First-principles data

1. amorphous In-Ga-Zn oxide (In:Ga:Zn = 2:3:1), Ga atom (bonded to 4 O; 3.88 Å from the defect) at interstitial H (charge -1; as a hydroxyl; nearest metals Zn at 2.5 Å, Ga at 2.5 Å, Ga at 2.6 Å, Ga at 2.8 Å and Ga at 3.2 Å): HSE06 on r2SCAN geometries (remark: such values missed their lab check; a learned potential made the glass; metals trap two of the electrons, and in HSE06 such forms are almost never as stable as charge +1) quadrupole coupling C_Q of ⁷¹Ga -18.3 MHz
2. amorphous ternary oxide containing gallium and zinc in a mole ratio of 1 to 5, Ga atom (bonded to 4 O; 3.36 Å from the defect) at interstitial H (charge -1; as H on metal; nearest metals Zn at 1.7 Å, Zn at 1.8 Å, Zn at 2.6 Å, Zn at 3.3 Å and Zn at 3.3 Å): HSE06 on r2SCAN geometries (remark: such values missed their lab check; a learned potential made the glass; usually not the lowest form at this charge) quadrupole coupling C_Q of ⁷¹Ga 10.3 MHz
3. amorphous indium gallium zinc oxide with an atomic ratio of In:Ga:Zn = 1:1:4, Ga atom (bonded to 4 O at 1.81 to 1.87 Å) (the lower in coupling of 2 such), undefected host, quenched structure no. 3: HSE06 on r2SCAN geometries (remark: such values missed their lab check; a learned potential made the glass) quadrupole coupling C_Q of ⁷¹Ga -11.4 MHz
4. low-density amorphous structure of InGaZnO₄ at 4.75 grams per cubic centimetre, Ga atom (bonded to 4 O at 1.81 to 1.95 Å) (the higher in coupling of 2 such), undefected host, quenched structure no. 4: HSE06 on r2SCAN geometries (remark: such values missed their lab check; a learned potential made the glass) quadrupole coupling C_Q of ⁷¹Ga 25.1 MHz
5. amorphous In-Ga oxide (In:Ga = 3:1), Ga atom (bonded to 4 O; to 5 O without the defect; 2.39 Å from the defect) at an O vacancy (charge +2; the missing O was bonded to 2 In and 2 Ga; nearest metals In at 2.2 Å, Ga at 2.4 Å, In at 2.5 Å, Ga at 2.6 Å and Ga at 3.4 Å): DFT-r2SCAN (remark: such values missed their lab check; a learned potential made the glass; includes a lasting rearrangement of the glass) quadrupole coupling C_Q of ⁷¹Ga 34.2 MHz, field-gradient asymmetry η 0.64
6. amorphous In-Ga oxide (In:Ga = 1:1), Ga atom (bonded to 5 O; 3.42 Å from the defect) at an O vacancy holding two H (charge +2; as one H on metal and a hydroxyl; the missing O was bonded to 1 In and 2 Ga; nearest metals In at 2.0 Å, Ga at 2.2 Å, Ga at 2.2 Å, Ga at 3.2 Å and In at 3.3 Å): LAK on r2SCAN geometries (remark: such values missed their lab check; a learned potential made the glass; the structure isn't a minimum in HSE06) quadrupole coupling C_Q of ⁷¹Ga -15.1 MHz
7. amorphous ternary oxide containing indium and gallium in a mole ratio of 1 to 2, Ga atom (bonded to 6 O at 1.86 to 2.20 Å), undefected host, quenched structure no. 1: r2SCAN with semicore states (remark: such values missed their lab check; a learned potential made the glass) quadrupole coupling C_Q of ⁷¹Ga 30.9 MHz
8. amorphous indium gallium zinc oxide with an atomic ratio of In:Ga:Zn = 10:1:1, Ga atom (bonded to 4 O; to 5 O without the defect; 3.60 Å from the defect) at interstitial H (charge -1; as a hydroxyl; nearest metals Ga at 2.4 Å, In at 2.4 Å, Zn at 2.6 Å, In at 2.8 Å and In at 3.1 Å): LAK on r2SCAN geometries (remark: such values missed their lab check; a learned potential made the glass; metals trap two of the electrons, and in HSE06 such forms are almost never as stable as charge +1; includes a lasting rearrangement of the glass) quadrupole coupling C_Q of ⁷¹Ga 22.7 MHz